First-principles data

[HSE06] 2H-MoTe2 (P63/mmc), interstitial Cl: shortest Cl–Te separation, defect charge +1 = 2.31 Å, shortest Cl–Te separation, defect charge -1 = 2.90 Å
[PBEsol] the hcp Ru(0001) / 4 atomic planes of rock-salt TiC(001) / hcp Ru(0001) junction, listed from the bottom up, matched at 15:10:15 surface cells, strained by up to 1.8%, each crystal's close-packed rows turned from the last one's by 4° then 4° (remark: the same calculation in r2SCAN missed its lab check; an idealized interface): adhesion energy per unit area at the upper Ru/TiC interface = 3.65 J/m²
[HSE06 on r2SCAN geometries] melt-quenched amorphous InGaZnO4 (quench rate 270 K/ps), O atom (bonded to 1 In, 1 Ga and 2 Zn; 3.48 Å from the defect) at interstitial H (charge +1; as a hydroxyl; nearest metals Zn at 2.3 Å, In at 2.5 Å, Zn at 2.8 Å, In at 2.9 Å and Zn at 3.1 Å) (remark: such values missed their lab check; a learned potential made the glass): electric quadrupole coupling constant C_Q of the O-17 nucleus = -2.26 MHz
[RPBE//rev-vdW-DF2] the reaction CH3CO* → CH3C* + O* on Rh(111) (remark: not checked against measurements): reaction energy with each species adsorbed separately = -0.18 eV
[PBE0-D3(BJ)/SMD//B3LYP-D4] the aqueous cleavage of the Sc-N bond of Sc(OH)2(H2O)-NHSc(OH)2(H2O) (a cluster model of ScN) by H3PO4, 3 further explicit waters, etchant at 1 mol/L, a path on which the metal first binds the new group (remark: this method missed its lab check; the change with temperature is unreliable; rough, as its top isn't a saddle; the metal has fewer neighbors than in many solids, so may react far more easily than its film; the metal may hold too few waters; ωB97M-V's barriers on metals are below measured ones; forms with a further bridge, which can be much lower, were left out): log10(k_Eyring/s⁻¹) per bond at 80 °C with 1 mol/L etchant = 5.2, log10(k_Eyring/s⁻¹) per bond at 160 °C with 1 mol/L etchant = 6.9
[r2SCAN+rVV10] cubic AlN (110) slab model (rock salt, Fm-3m, 9 cation layers, no substrate), bare (remark: the same calculation in HSE06 missed its lab check; the k-mesh can miss a band edge): ionisation energy from the bulk band edge (mean of both faces) = 5.50 eV
[optB88-vdW//rev-vdW-DF2] reaction cyclo[CH(CH2CH3)CH2CH2CH2CH2]* → cyclo[C(CH2CH3)CH2CH2CH2CH2]* + H* on Si-terminated CoSi2(111) (remark: the same calculation in rev-vdW-DF2 missed its lab check): forward barrier Ea,fwd, referenced to the adsorbed reactant = 1.34 eV, transition-state energy relative to the gas-phase reactant = 0.67 eV
[optB88-vdW//rev-vdW-DF2] SiH4* dissociation to SiH3* + H* on O/Mo(110) with 10.7 O atoms/nm², 1.12 nm² cell (remark: the same calculation in rev-vdW-DF2 missed its lab check on clean surfaces' barriers; the layer has a lower arrangement that the search missed; it binds differently on the clean surface; the clean surface's value is doubtful): coverage-induced shift of the transition-state energy from its clean-surface value, both relative to the gas phase = 2.10 eV
[r2SCAN] S in place of Al at the Σ = 9 (221) symmetric tilt grain boundary (tilt axis [1-10]) in CsCl-type NiAl, one solute atom per 0.74 nm² (remark: not checked against measurements): segregation energy at the most stable site, relative to a substitutional site in bulk NiAl (negative = favorable segregation) = -1.67 eV
[PBEsol] CsAgCl3 (I4/mmm), r2SCAN structure (remark: without dispersion, so weakly bound layers or chains may lie too far apart): ρ₀λ product along a (constant mean free path approximation) = 53.5 ×10⁻¹⁶ Ω m², c-axis ρ₀λ figure of merit in the constant-mean-free-path approximation = 135 ×10⁻¹⁶ Ω m², constant-mean-free-path ρλ (harmonic mean over the three principal axes) = 67.0 ×10⁻¹⁶ Ω m²
[r2SCAN+rVV10] monoclinic (P21/c) ZrO2 with Al on 6.25% of the cation sites and compensating vacancies on 1.56% of the O sites, clamped to the polar phase's (111) plane at +3% biaxial strain, in its own lowest orientation, one quasi-random Zr30Al2O63 cell (remark: not checked against measurements): shortest pseudocubic lattice parameter = 5.002 Å, intermediate pseudocubic lattice parameter = 5.155 Å, longest pseudocubic axis = 5.315 Å
[r2SCAN-D4/SMD//B3LYP-D4] NH3-mediated hydrolytic cleavage of the Si–Si bond of the silicon model cluster Si(SiH3)(OH)2-SiH3 in water, 3 further explicit waters, etchant at 1 mol/L, associative path (remark: this method missed its lab check; the change with temperature is unreliable): log10(k_Eyring/s⁻¹) per bond at 80 °C with 1 mol/L etchant = 4.7